DFT results

compound & symmetry & method & remark & result & lab value \\
\hline
TaK2Br6 & P21/c & a test of r²SCAN+rVV10's magnetic order (no splitting calculated) & - & average altermagnetic splitting ⟨ΔE⟩ from HSE06 0.000 eV & - \\
CeB6 & Pm-3m & r2SCAN meta-GGA & the magnetic order is undecided & maximum local magnetic moment 0.95 μB; magnetization 0.00 T; abs((N_↑ − N_↓)/(N_↑ + N_↓)) at E_F 0.0 % & ordered moment 0.7 μB (CaB6 type, for Ce, 1.3 K) \\
InLiTe2 & P-4m2 & DFT (PBE) & - & E_f -0.63 eV atom⁻¹ & - \\
Ga2BaGeSe6 & P1 & DFT (PBEsol) & - & volume 26.1 Å3/atom & - \\
AgAsTeO6 & P312 & r2SCAN meta-GGA & - & energy relative to competing phases -26 meV atom⁻¹ & - \\
OsTh2 & I4/mcm & r2SCAN meta-GGA & - & E_f -0.25 eV atom⁻¹ & - \\
Mo3Mn3O8 & R3m & r2SCAN meta-GGA & - & maximum local magnetic moment 4.05 μB; magnetization 0.00 T; ferromagnetic stabilization energy relative to the lowest competing magnetic order -79 meV per magnetic atom & - \\
CoRe4Hf9 & P63/mmc & r2SCAN meta-GGA & - & volume 19.0 Å3/atom & - \\